r2SCAN gives an In atom (bonded to 5 O; 2.60 Å from the defect) at interstitial H (charge +1; as a hydroxyl; nearest metals In at 2.6 Å, In at 2.6 Å, Zn at 3.7 Å, Zn at 3.7 Å and Zn at 3.8 Å) in underdense amorphous InGaZnO₄ of density 4.75 g/cm³ (remark: not checked against measurements; a learned potential made the glass; without the cell's charged background, about 0.2 eV higher per unit of positive charge; with the core hole its sign may differ) an initial-state In 1s core-level binding energy shift relative to the In average in the defect-free film of -0.12 eV and an initial-state indium 1s core-electron binding energy minus that of the same atom without the defect of -0.21 eV.